Simulation summary

| crystal | case | method | remark | harmonic wavenumber (intensity-weighted mean) [cm-1] |
|---|---|---|---|---|
| hydroxylated α-cristobalite SiO2(101) (single silanols, 4.9 OH/nm²) | band of the antisymmetric N-C stretch of CH2 bonded to C and N (mixed with the rock of CH3 bonded to C; 3 modes per cell) at the reacting site after the step O-H* + Hf(NEt2)4 → O-Hf(NEt2)3* + HNEt2, supercell cross-section 1.6 nm² | rev-vdW-DF2 | such values missed their lab check in r2SCAN+rVV10; the product may have lower forms | 1121 |